DFT results

When randomly placed Ru atoms on Al sites in Ru2Al3 (space group I4/mmm) (12.0 per 100 lattice sites, or 20% of the Al sites, begun with parallel moments) is calculated with r²SCAN on PBEsol geometries (remark: some moments ended antiparallel, which may not be the lowest order; a cell changed shape, which a film might not allow; this functional tends to overestimate metals' moments), the average magnitude of the atomic magnetic moments is 0.07 μB and the maximum magnitude of the on-site magnetic moment is 1.57 μB.